Simulation summary

HfZrO4 (space group Pc), Y on Hf's site, net spin 2 μB at charge +1 and 1 μB at charge 0, in a metastable form at charge 0 by hybrid DFT (HSE06) (remark: the same atoms are lower as another defect; the host itself traps this carrier about as well) -> transition level above valence band (+1/0) 0.54 eV, transition level below conduction band (+1/0) 5.08 eV
layered hexagonal (held flat) Al0.75Sc0.25N with Ga on 16.7% of the cation sites, clamped to the wurtzite phase's (0001) plane at -2% biaxial strain, one quasi-random Al28Sc12Ga8N48 cell by DFT (LDA) (remark: not checked against measurements) -> energy relative to the wurtzite film 452.7 meV per formula unit
a-InGaZnO$_4$ (cooling rate 3 K/ps), Ga atom (bonded to 4 O; 3.92 Å from the defect) at an O vacancy holding one H (charge +1; as H on metal; the missing O was bonded to 2 In and 1 Zn; nearest metals Zn at 1.8 Å, In at 2.1 Å, In at 2.1 Å, Ga at 3.3 Å and Zn at 3.5 Å) by HSE06 on r2SCAN geometries (remark: such values missed their lab check; a learned potential made the glass) -> quadrupole coupling C_Q of ⁷¹Ga -14.1 MHz
amorphous 2:1:3 indium-gallium-zinc oxide, O atom (bonded to 3 In and 1 Ga; 3.62 Å from the defect) at interstitial H (charge +1; as a hydroxyl; nearest metals Ga at 2.4 Å, In at 2.6 Å, In at 2.7 Å, In at 2.8 Å and In at 3.1 Å) by DFT (r2SCAN) (remark: not checked against measurements; a learned potential made the glass; without the cell's charged background, about 0.2 eV higher per unit of positive charge; with the core hole its sign may differ) -> initial-state O 1s binding-energy shift (relative to its element's mean in the defect-free film) 0.60 eV, initial-state O 1s binding-energy shift (relative to the same atom without the defect) 0.12 eV